Computed values

formula; space group; functional; E_f [eV per atom]
BaSrPb2Se4; P2/m; r²SCAN; -1.51